Formula  System  Method  Remark  Stable charge state at the Si VBM [e]  Thermodynamically stable charge state for E_F at the Si CBM [e]
near-interface Si vacancy, Hf₀.₅Zr₀.₅O₂/SiO₂ on (001) Si  7.2 Å into the Si from interface 1, the upper (001) face of Si against SiO2, at a site bonded to 4 Si  DFT-HSE06  one site in one model; shallow levels aren't counted; a nearby site is lower; a lower state of another sort isn't counted; the defect moves or rebonds away from this site  1  -2
a Si dangling bond (backed by three Si) with B in place of the Si near the interface of HfO2 on Si(001)  0.7 Å into the Si from interface 2, the lower (001) face of Si against HfO2  DFT-r2SCAN  one site in one model; shallow levels aren't counted  0.00  -1
V_Si near the Si₃N₄/Si(001) interface  2.5 Å into the Si from interface 1, at a site bonded to 4 Si  DFT-r2SCAN  one site in one model; shallow levels aren't counted; includes a wider rearrangement of the stack; the carrier is trapped on other atoms nearby; its rebonding leaves an atom further out short of a bond  1  -1
H-decorated C_Si near the interface of SiO₂ on Si(001), interface model 3  3.6 Å into the Si from interface 1  TASK  one site in one model; shallow levels aren't counted  0.00  -1